DFT results

According to r2SCAN+rVV10 on rescaled PBEsol geometries, a (132)-oriented Ir surface (space group Fm-3m, no. 225) (stepped surface with (111) terraces, unreconstructed) (remark: not checked against measurements) has an electron work function of 5.16 eV. As measured, Ir (fcc, Fm-3m) has a work function of 5.3 eV (polycrystal).

According to rev-vdW-DF2, the (011) surface of TiSi (space group Pnma) (outer planes as cut: Ti2/Ti2/Si2/Si2 at depths of 0.0/0.7/1.5/2.1 Å, axes: 6.5 × 3.6 × 5.0 Å) (remark: not checked against measurements) has an electron work function of 3.94 eV.